Computed values

Bi substituting for Ge in GeS2 in P42/nmc (1 in 8) was studied in PBEsol+D3 (remark: doubtful), where its total spin magnetic moment of the cell equals 0.227 Bohr magnetons and its maximum local spin moment equals 0.027 Bohr magnetons.
Au substituting for Mg (AuMg) (site 2 of 2) in Mg3Zn5O8 in Fmm2, orthorhombic (1 in 6) was studied in r²SCAN+D3(BJ)-ATM, where its total spin magnetic moment of the cell equals 1 Bohr magnetons and its maximum local spin moment equals 0.453 Bohr magnetons.
Within PBEsol+SOC, O substituting for F (OF) in lithium hexafluorotitanate (Li2TiF6) in P-31m, trigonal (5.56% O) is found to have a total spin magnetic moment of the cell of 1 Bohr magnetons, a maximum local spin moment of 0.710 Bohr magnetons and a max. abs. orbital moment on a single atom of 0.005 Bohr magnetons.
Within PBEsol, Cu substituting for Mg (CuMg) in MgAlNO in Pca2_1, orthorhombic (1 in 8) is found to have a total spin magnetic moment of the cell of 1 Bohr magnetons and a maximum local spin moment of 0.474 Bohr magnetons.
Within r2SCAN, a neutral Rh-on-Co antisite (RhCo) (next to 4 Al, 4 Co, 2 Ni and 2 Rh) in RhCo6Ni2Al3 in Fmmm, orthorhombic (36-atom cell) is found to have a total spin magnetic moment of the cell of 33.67 Bohr magnetons and a maximum local spin moment of 1.932 Bohr magnetons.
K substituting for Cs (KCs) in Cs2NpBr6 in Fm-3m, cubic (1 in 8) was studied in r2SCAN (remark: doubtful: the cell isn't fully relaxed), where its total spin magnetic moment of the cell equals 12 Bohr magnetons and its maximum local spin moment equals 3.156 Bohr magnetons.
Within PBEsol, Te substituting for I (TeI) (site 3 of 3) in Ba4PI5 in P-1, triclinic (1 in 15) is found to have a total spin magnetic moment of the cell of 1 Bohr magnetons and a maximum local spin moment of 0.422 Bohr magnetons.
Fe substituting for vanadium (Fe_V) in Li3VOF5 in P1, triclinic (1 in 4) was studied in LDA+U, where its total spin magnetic moment of the cell equals 7 Bohr magnetons and its maximum local spin moment equals 3.273 Bohr magnetons.
Within r2SCAN, Se substituting for Br (SeBr) in Cs2GeCl5Br in I4mm, tetragonal (1 in 4) is found to have a total spin magnetic moment of the cell of 1 Bohr magnetons and a maximum local spin moment of 0.540 Bohr magnetons.
Within PBEsol, a neutral Fe-on-Ti antisite (FeTi) (site 1 of 2) in Ti2Fe2Rh2GaAl in P-4m2, tetragonal (32-atom cell) (remark: doubtful: the moment doesn't fit the electron count, so bands are partly filled on this k-mesh) is found to have a total spin magnetic moment of the cell of 4.222 Bohr magnetons and a maximum local spin moment of 2.924 Bohr magnetons.
Within AM05, Au substituting for Co (AuCo) (site 1 of 5) in Fe3Co5 in P3m1, trigonal (20% Au) (remark: doubtful) is found to have a total spin magnetic moment of the cell of 14.43 Bohr magnetons.
Within PBEsol, Zr substituting for Y (ZrY) in YAgS2 in P2_12_12_1, orthorhombic (25% Zr) (remark: doubtful) is found to have a total spin magnetic moment of the cell of 0.274 Bohr magnetons and a maximum local spin moment of 0.118 Bohr magnetons.
Within GAM, a neutral Mn-on-As antisite (MnAs) in CaMn2NAs in Cmcm, orthorhombic (30-atom cell) (remark: doubtful: the moment doesn't fit the electron count, so bands are partly filled on this k-mesh) is found to have a total spin magnetic moment of the cell of 5.533 Bohr magnetons and a maximum local spin moment of 3.825 Bohr magnetons.
Within rev-vdW-DF2, a neutral vacant Cd site (VCd) (site 3 of 4) in Mg2Cd4ZnSe7 in R3m, rhombohedral (42-atom cell) (remark: doubtful: the moment doesn't fit the electron count, so bands are partly filled on this k-mesh) is found to have a total spin magnetic moment of the cell of 1 Bohr magnetons and a maximum local spin moment of 0.276 Bohr magnetons.
A neutral Sn-on-Mn antisite (SnMn) (site 1 of 2) in MgMn2SnO6 in R3, rhombohedral (40-atom cell) was studied in PBEsol+U, where its total spin magnetic moment of the cell equals 29 Bohr magnetons and its maximum local spin moment equals 4.478 Bohr magnetons.
Within r2SCAN, S substituting for F (SF) (site 2 of 5) in K2HTiF7 in P2_1/m, monoclinic (1 in 28) is found to have a total spin magnetic moment of the cell of 1 Bohr magnetons.